DFT results

formula & space group & system & theory & remark & result \\
\hline
Sr$_2$AgGeSi$_2$ & Fmmm, no. 69 & neutral O interstitial, simulation box of 24 atoms & DFT (LDA) & doubtful: the average over energy may be far from the value at the Fermi level itself, and can even change the other way & DOS near E$_F$ (about ±0.4 eV) 0.270 states/eV per atom \\
NbMoO$_4$ & I$\bar{4}$m2, no. 119 & - & HSEsol & - & DOS near E$_F$ (about ±0.4 eV) 0.212 states/eV per atom \\
MgW$_2$O$_6$ & Pmn2$_1$, no. 31 & - & WC & - & DOS near E$_F$ (about ±0.4 eV) 0.332 states/eV per atom \\
Nb2CN & Imm2 & - & DFT-HSE06 & - & DOS near E$_F$ (about ±0.4 eV) 0.398 states/eV per atom \\
Zr$_4$ZnO$_2$ & P2$_1$/m, no. 11 & - & DFT-HSE06 & - & DOS near E$_F$ (about ±0.4 eV) 0.381 states/eV per atom \\
Ti2VSi2 & P4/mbm & - & DFT (LDA) & - & DOS near E$_F$ (about ±0.4 eV) 0.650 states/eV per atom \\
Ti10Sn7 & P-31m & Mo substituting for Ti (14-fold site), 1 in 20 & DFT-HSE06 & - & DOS near E$_F$ (about ±0.4 eV) 0.549 states/eV per atom \\
MoWPt$_2$ & C2/m, no. 12 & - & BLYP & - & DOS near E$_F$ (about ±0.4 eV) 0.661 states/eV per atom \\
Ca2CuO3 & Immm & La substituting for Ca, 1 in 10 & DFT-PBEsol & - & DOS near E$_F$ (about ±0.4 eV) 0.174 states/eV per atom \\
Pt$_2$In$_3$ & P$\bar{3}$m1, no. 164 & - & DFT (LDA) & - & DOS near E$_F$ (about ±0.4 eV) 0.269 states/eV per atom \\
RbCuF$_3$ & P4/mbm, no. 127 & neutral interstitial Rb, simulation box of 30 atoms & r²SCAN+D4+SOC & - & DOS near E$_F$ (about ±0.4 eV) 0.310 states/eV per atom \\
FeCo$_5$Ni$_{12}$ & Cmmm, no. 65 & neutral Co vacancy (site 2 of 3), simulation box of 36 atoms & DFT-r2SCAN & - & DOS near E$_F$ (about ±0.4 eV) 0.923 states/eV per atom; near-E$_F$ spin polarization -70.47 %; net spin magnetisation per cell 39.4 Bohr magnetons; maximum atom-resolved spin moment 3.085 Bohr magnetons \\